Formula & Space group & Case & Method & Result \\
\hline
In4NAsBi2 & P3m1 & - & r2SCAN meta-GGA & DOS within ~0.2 eV of EF 0.272 states/eV per atom \\
tetragonal Ru2CoNiAl4 & #99 & - & HSE06 hybrid DFT & DOS within ~0.2 eV of EF 0.267 states/eV per atom \\
tetragonal AgGaTe2 & #140 & - & DFT (PBEsol) & DOS within ~0.2 eV of EF 0.182 states/eV per atom \\
tetragonal Ti6CoAu & #139 & - & r2SCAN-L & DOS within ~0.2 eV of EF 1.168 states/eV per atom \\
cubic TiAl3 & - & - & SCAN & DOS within ~0.2 eV of EF 0.559 states/eV per atom; average Fermi velocity 5.258 10⁵ m/s \\
tetragonal Ti2Zr2O & #123 & in the Hf2Zr2O lattice & HSE06 hybrid DFT & DOS within ~0.2 eV of EF 0.506 states/eV per atom \\
monoclinic ZrVS3Se & #6 & -0.75% [010] uniaxial strain & r2SCAN+rVV10 & DOS within ~0.2 eV of EF 0.332 states/eV per atom; spin polarization P close to the Fermi level 79.36 %; highest spin magnetic moment among all atomic sites 1.318 μB \\
tetragonal Sc5Ag4Sn & #123 & - & r2SCAN-L & DOS within ~0.2 eV of EF 0.900 states/eV per atom \\
trigonal SnTi2SSe5 & #156 & - & vdW-DF-cx & DOS within ~0.2 eV of EF 0.224 states/eV per atom \\
monoclinic MoPd6Au2 & #12 & - & HSE06 hybrid DFT & DOS within ~0.2 eV of EF 0.579 states/eV per atom \\
tetragonal NiCo3Al4 & #123 & - & LDA (VWN) & DOS within ~0.2 eV of EF 0.587 states/eV per atom \\
tetragonal Ta4VMn5 & #123 & - & HSE06 hybrid DFT & DOS within ~0.2 eV of EF 0.182 states/eV per atom; Hill-averaged shear modulus GH 153.2 GPa; Hill-averaged Young's modulus 382.9 GPa; stiffness matrix element C11 529.5 GPa; stiffness matrix element C12 111.5 GPa; stiffness matrix element C13 120.9 GPa \\
tetragonal ScTi2BiO6 & #107 & - & WC & DOS within ~0.2 eV of EF 0.273 states/eV per atom; spin polarization P close to the Fermi level 64.27 %; highest spin magnetic moment among all atomic sites 0.748 μB \\
tetragonal Nb2Co3Al & #123 & +4.5% equibiaxial strain in (110) & r2SCAN+rVV10 & DOS within ~0.2 eV of EF 0.850 states/eV per atom \\
orthorhombic Hf3Zr2In3 & #71 & - & HSE03 & DOS within ~0.2 eV of EF 0.612 states/eV per atom \\
tetragonal Cu5Zn2Ga & #139 & uniaxial strain ∥ [110]: +3.6%, transverse dimensions constant & r2SCAN meta-GGA & DOS within ~0.2 eV of EF 0.277 states/eV per atom; strain energy 8.947 meV per atom; uniaxial stress σ (positive in tension) 6.327 GPa \\